DFT results

We ran optB88-vdW//rev-vdW-DF2 on MoOI on Mo(110) (remark: the same calculation in rev-vdW-DF2 missed its lab check on binding energies) and found that its harmonic-oscillator adsorption free energy at 10 Pa, 200 °C is -4.93 eV, its harmonic-oscillator adsorption free energy at 10 Pa, 300 °C is -4.63 eV and its harmonic-oscillator adsorption free energy at 10 Pa, 400 °C is -4.33 eV. When an O atom (in C2H6InO3; bonded to 2 O) of the adsorbed product of the step O-InMe2* + O3 → O-InMe(CH2-OOOH)* (earlier: InMe3 binds at O-H and loses Me as CH4) on hydroxylated α-cristobalite SiO₂(101) (single silanols, 4.9 OH/nm²) (surface coverage 0.61 nm⁻²) is calculated with PBEsol ΔSCF on r2SCAN+rVV10 geometries (remark: not checked against measurements; the product may have lower forms; less sure, as electrons probably drifted into a level that the hole pulls down), the core-level O 1s binding-energy shift (relative to O bonded to 2 O in gaseous O3) is -6.96 eV.